Q: What does r2SCAN give for a neutral Va_Cd center in Ag3BiCd2O6 (space group C2/m, monoclinic) (Cd-rich) (remark: ends as Ag on Cd's site beside a vacancy of Ag)?
A: The change in net magnetic moment is 0.0 Bohr magnetons.

Task: estimate the r2SCAN result for Tl on SiGe(001).
Answer: specific interfacial energy 0.73 J/m2

Q: What does r²SCAN+U give for SrNi2F8 (space group C2, monoclinic)?
A: The root-mean-square displacement of Sr along one axis at 298 K is 0.103 Å, the root-mean-square displacement of Ni along one axis at 298 K is 0.080 Å and the root-mean-square displacement of F along one axis at 298 K is 0.112 Å.

Task: estimate the r2SCAN result for Sc4Ni2PtZn (space group R-3m, rhombohedral).
Answer: main component Vzz of the EFG tensor at Pt -0.05 ×10²¹ V/m² and Pt quadrupolar asymmetry parameter ηQ 0.00

Q: What does r2SCAN give for CaGeS2 (space group Pmc21, orthorhombic)?
A: The polaron-renormalized hole effective mass is 0.71 m_e.

Task: estimate the HSE06 result for KPa2S5 (space group Immm).
Answer: calculated band gap 0.83 eV

Q: What does r2SCAN give for the SiO2–CrTi interface (remark: a learned potential made the glass)?
A: The unrelaxed W_sep is 2.680 J/m2.

Q: What does r²SCAN+rVV10 give for Au-197 Moessbauer spectrometry of BaRhAuBi2 (space group P21/m, monoclinic)?
A: The Au quadrupole splitting is -0.53 mm/s, the main component Vzz of the EFG tensor at Au is -4.98 ×10²¹ V/m² and the Au quadrupolar asymmetry parameter ηQ is 0.16.

Q: What does r²SCAN+U give for Ni(O2)F (space group C2221, orthorhombic)?
A: The √⟨u_a²⟩ of F at 298 K is 0.094 Å, the rms displacement of F along the b axis at 298 K is 0.096 Å and the root-mean-square displacement of fluorine along the c axis at 298 K is 0.094 Å.

Task: estimate the r²SCAN with HSE06 band edges result for an Al_Si center in Mg2SiO4 (space group P-3m1, trigonal) (in the growth environment that most promotes this defect) (remark: further charges may be stable).
Answer: ΔHf (EF = E_VBM + Eg/2) 0.64 eV

Q: What does r2SCAN give for a neutral Nb vacancy in Nb5Cu4Si4 (space group I4/m) (site 2a at 0 0 0, Nb-rich)?
A: The E_f (unrelaxed) is 4.07 eV.

Task: estimate the r²SCAN with HSE06 band edges result for V on Bi's site in tetragonal scheelite BiVO4 (space group I41/a) (in the growth that favours it most).
Answer: ΔHf (EF = E_VBM + Eg/2) 1.69 eV

Q: What does r2SCAN give for Zn3V2TeO10 (space group P21/c, monoclinic)?
A: The valence-band Fröhlich constant is 4.98 and the binding energy of the hole polaron is 272 meV.

Q: What does r²SCAN+rVV10 with HSE06 band edges give for the TiN(100)–BiOCl monolayer interface (remark: this method failed a lab check: a barrier's change between two contacts, against spectra)?
A: The electron barrier height is -0.703 eV.

Q: What does r2SCAN give for La5Pt2In4 (space group Pbam)?
A: The main component Vzz of the EFG tensor at Pt is 35.8 ×10²¹ V/m² and the Pt quadrupolar asymmetry parameter ηQ is 0.79.

Task: estimate the r²SCAN shifted to the HSE06 gap result for CuPdF5 (space group Immm, orthorhombic).
Answer: direct absorption coefficient at 589 nm 52 per μm

Q: What does r²SCAN+SOC give for Ca2FeZnN (space group P4/mmm, tetragonal)?
A: The orbital moment per Fe atom (M ∥ c) is 0.069 Bohr magnetons and the iron orbital moment m_orb for S ∥ a is 0.027 Bohr magnetons.

Task: estimate the r2SCAN result for PtSn2 (space group Pnnm).
Answer: main component Vzz of the EFG tensor at Pt 18.3 ×10²¹ V/m² and Pt quadrupolar asymmetry parameter ηQ 0.25

Task: estimate the r²SCAN+SOC result for TiP2 (space group Pnma, orthorhombic) (remark: The undoped crystal's own electrons and holes change the coefficient by 10 μV/K or more up to 10²¹ per cm³ at 300 K, up to 10²¹ at 600 K and up to 10²¹ at 900 K, and the second set's often at heavier doping and lower temperature too. Those values, of which some even have their sign reversed, hang on the overlap, and on giving electrons and holes the same relaxation time. r2SCAN can close a real gap).
Answer: undoped Seebeck coefficient at 900 K in the density-of-states scattering model 16 μV K⁻¹

Q: What does r²SCAN+rVV10 give for Cs8Au3I4 (space group C2/m, monoclinic)?
A: The average volume per atom is 55.6 Å³/atom.

Q: What does r²SCAN+SOC give for CoNi2 (space group C2/m, monoclinic)?
A: The cobalt orbital moment m_orb for the [1 0 −0.60] spin direction is 0.079 Bohr magnetons and the cobalt orbital moment m_orb for the [0.37 0 1] spin direction is 0.077 Bohr magnetons.

Task: estimate the r2SCAN result for TiCr2Mn (space group F-43m, cubic).
Answer: magnon bandwidth 1010 meV, quadratic spin-wave dispersion coefficient 5210 meV Å² and Aex 33 pJ/m

Q: What does r²SCAN+U+rVV10 give for CuOsBr6 (space group C2/m, monoclinic)?
A: The Os NQCC (absolute value) is 357 MHz and the highest Os NQR frequency is 179 MHz.

Q: What does r2SCAN give for Au-197 Moessbauer spectrometry of Ba5Pt2Au (space group Cmcm, orthorhombic)?
A: The Au quadrupole splitting is -0.11 mm/s, the main component Vzz of the EFG tensor at Au is -0.94 ×10²¹ V/m² and the Au quadrupolar asymmetry parameter ηQ is 0.97.